Crystal; System; Functional; Remark; Relative energy with respect to the ferroelectric Pca2_1 phase [meV per formula unit]
vacancy-compensated antipolar Pbca-ZrO2 (12.5 cation% Y, 6.25 cation% Ge, 3.12% of O sites vacant); stress-free, one quasi-random Zr26Y4Ge2O62 cell; r2SCAN+rVV10; "not checked against measurements; the polar phase is strongly distorted"; 2.1
antipolar orthorhombic (Pbca) HfO2 with Ba on 3.12% of the cation sites and Mo on 3.12% of the cation sites; stress-free, one quasi-random Hf30BaMoO64 cell; HSE06 on r2SCAN+rVV10 geometries; not checked against measurements; -13.2
tetragonal (P42/nmc) HfO2 with Ba on 6.25% of the cation sites and W on 6.25% of the cation sites; stress-free, one quasi-random Hf28Ba2W2O64 cell; r2SCAN; "the same calculation in r2SCAN+rVV10 missed its lab check; the tetragonal cell is distorted, and is tetragonal only on average"; -4.9
antipolar orthorhombic (Pbca) Hf0.5Zr0.5O2 with Ho on 18.8% of the cation sites and compensating vacancies on 4.69% of the O sites; stress-free, one quasi-random Hf13Zr13Ho6O61 cell; HSE06 on r2SCAN+rVV10 geometries; "not checked against measurements; the polar phase is strongly distorted; a more distorted form of the stress-free polar phase is lower; the antipolar phase is strongly distorted; a more distorted form of the stress-free antipolar phase is lower"; -19.3
tetragonal (P42/nmc) HfO2 co-doped with 3.12 at.% Mg and 6.25 at.% Nb (cation basis); stress-free, one quasi-random Hf29Nb2MgO64 cell; r2SCAN; "the same calculation in r2SCAN+rVV10 missed its lab check; the tetragonal cell has distorted in this method"; 54.9
P21/c Hf0.5Zr0.5O2 with 6.25% of the cations replaced by Sr and 12.5% by Nb; stress-free, one quasi-random Hf13Zr13Nb4Sr2O64 cell; HSE06 on r2SCAN+rVV10 geometries; not checked against measurements; -73.1
tetragonal P42/nmc Hf0.25Zr0.75O2 with Ga substituting 6.25% of the cation sites and charge-compensating vacancies on 1.56% of the O sites; stress-free, one quasi-random Zr23Hf7Ga2O63 cell; r2SCAN+rVV10; this method missed its lab check; 2.4
Pbcn-phase Hf0.5Zr0.5O2 with Ge and Ti substituting 3.12% and 3.12% of the cations, respectively; stress-free, one quasi-random Hf15Zr15GeTiO64 cell; r2SCAN; not checked against measurements; 19.7
tetragonal (P42/nmc) HfO2 co-doped with 6.25 at.% Mg and 12.5 at.% Nb (cation basis); stress-free, one quasi-random Hf26Nb4Mg2O64 cell; r2SCAN; "the same calculation in r2SCAN+rVV10 missed its lab check; the tetragonal cell is distorted, and is tetragonal only on average"; 51.6
monoclinic (P21/c) ZrO2 with Al on 3.12% of the cation sites and H on 1.56% of the anion sites; stress-free, one quasi-random Zr31AlO63H cell; r2SCAN; not checked against measurements; -45.9
HfO2 (monoclinic, P21/c) with La on 12.5% of the cation sites, charge-balancing vacancies on 3.12% of the O sites and the dopants occupying adjacent cation planes in turn, normal to the polar phase's a axis; stress-free, Hf28La4O62 cell; PBEsol; not checked against measurements; -32.8
P21/c ZrO2 with 12.5% of the cations replaced by La and 6.25% by W; stress-free, one quasi-random Zr26La4W2O64 cell; PBEsol; "not checked against measurements; the monoclinic phase is strongly distorted"; -35.4
tetragonal (P42/nmc) Hf0.5Zr0.5O2 co-doped with 6.25 at.% Mg and 12.5 at.% Ta (cation basis); stress-free, one quasi-random Hf13Zr13Ta4Mg2O64 cell; r2SCAN+rVV10; "this method missed its lab check; the tetragonal cell is distorted, and is tetragonal only on average"; 40.1
tetragonal P42/nmc Hf0.25Zr0.75O2 with Ga substituting 12.5% of the cation sites and charge-compensating vacancies on 3.12% of the O sites; stress-free, one quasi-random Zr21Hf7Ga4O62 cell; r2SCAN+rVV10; "this method missed its lab check; the polar phase is strongly distorted; the tetragonal cell is distorted, and is tetragonal only on average"; -37.6
P21/c HfO2 with 3.12% of the cations replaced by Sc and 3.12% by V; stress-free, one quasi-random Hf30ScVO64 cell; PBEsol; not checked against measurements; -58.9
co-substituted antipolar Pbca-HfO2 with Y at a cation fraction of 6.25% and H at an anion fraction of 3.12%; stress-free, one quasi-random Hf30Y2O62H2 cell; r2SCAN; not checked against measurements; -12.0
Hf0.25Zr0.75O2 (Pbcn, SG 60) with titanium at 3.12% of cation sites; stress-free, one quasi-random Zr24Hf7TiO64 cell; r2SCAN; not checked against measurements; 49.7
tetragonal P42/nmc phase of Hf0.5Zr0.5O2 with Si on 6.25% of the cation sublattice and charge-uncompensated vacancies on 1.56% of the O sublattice; stress-free, one quasi-random Hf15Zr15Si2O63 cell; LDA; "the same calculation in r2SCAN+rVV10 missed its lab check; the tetragonal cell is distorted, and is tetragonal only on average"; -20.3
Cr:HfO2 in the antipolar Pbca phase, 12.5 cation% Cr, with compensating V_O on 3.12% of O sites; stress-free, one quasi-random Hf28Cr4O62 cell; r2SCAN; not checked against measurements; -9.9
P21/c Hf0.5Zr0.5O2 with 6.25% of the cations replaced by La and 3.12% by W; stress-free, one quasi-random Zr15Hf14La2WO64 cell; LDA; not checked against measurements; -22.2
tetragonal HfO2 in P42/nmc with Al at 6.25% and Gd at 6.25% of the cation sites and O vacancies at 3.12% of the O sites for charge neutrality; stress-free, one quasi-random Hf28Al2Gd2O62 cell; PBEsol; "the same calculation in r2SCAN+rVV10 missed its lab check; the polar phase is strongly distorted; the tetragonal cell is distorted, and is tetragonal only on average"; -40.9
tetragonal P42/nmc Hf0.75Zr0.25O2 with Ba substituting 6.25% of the cation sites and charge-compensating vacancies on 3.12% of the O sites; stress-free, one quasi-random Hf23Zr7Ba2O62 cell; r2SCAN+rVV10; "this method missed its lab check; the tetragonal cell is distorted, and is tetragonal only on average"; 4.2
tetragonal (P42/nmc) HfO2 with Y on 12.5% of the cation sites and compensating vacancies on 3.12% of the O sites, with the dopants filling adjacent cation planes in turn, normal to the polar phase's c axis; stress-free, Hf28Y4O62 cell; HSE06 on r2SCAN+rVV10 geometries; "the same calculation in r2SCAN+rVV10 missed its lab check; a more distorted form of the stress-free polar phase is lower; the tetragonal cell is distorted, and is tetragonal only on average"; -28.4
barium and molybdenum co-doped ZrO2, antipolar orthorhombic phase (Pbca), at 3.12% and 3.12% of cation sites, respectively; stress-free, one quasi-random Zr30BaMoO64 cell; r2SCAN; not checked against measurements; -10.6
P21/c ZrO2 with 6.25% of the cations replaced by Al and 3.12% by W; stress-free, one quasi-random Zr29Al2WO64 cell; r2SCAN+rVV10; not checked against measurements; -27.8
co-substituted antipolar Pbca-ZrO2 with La at a cation fraction of 6.25% and F at an anion fraction of 3.12%; stress-free, one quasi-random Zr30La2O62F2 cell; r2SCAN+rVV10; not checked against measurements; -6.7
strontium and molybdenum co-doped ZrO2, antipolar orthorhombic phase (Pbca), at 3.12% and 3.12% of cation sites, respectively; stress-free, one quasi-random Zr30SrMoO64 cell; r2SCAN; not checked against measurements; -9.7
Pbcn-phase HfO2 with Mg and W substituting 6.25% and 6.25% of the cations, respectively; stress-free, one quasi-random Hf28Mg2W2O64 cell; r2SCAN; not checked against measurements; -6.8
tetragonal (P42/nmc) Hf0.5Zr0.5O2 co-doped with 12.5 at.% Al and 6.25 at.% W (cation basis); stress-free, one quasi-random Hf13Zr13Al4W2O64 cell; LDA; "the same calculation in r2SCAN+rVV10 missed its lab check; the tetragonal cell is distorted, and is tetragonal only on average"; -49.1
tetragonal (P42/nmc) ZrO2 co-doped with 3.12 at.% Mg and 6.25 at.% Nb (cation basis); stress-free, one quasi-random Zr29Nb2MgO64 cell; r2SCAN+rVV10; this method missed its lab check; 19.2
co-substituted antipolar Pbca-ZrO2 with Al at a cation fraction of 6.25% and H at an anion fraction of 3.12%; stress-free, one quasi-random Zr30Al2O62H2 cell; PBEsol; not checked against measurements; 5.7
tetragonal P42/nmc Hf0.5Zr0.5O2 with Eu substituting 12.5% of the cation sites and charge-compensating vacancies on 3.12% of the O sites; stress-free, one quasi-random Hf14Zr14Eu4O62 cell; r2SCAN+rVV10; "this method missed its lab check; the tetragonal cell is distorted, and is tetragonal only on average; nearer to cubic than to tetragonal"; -26.7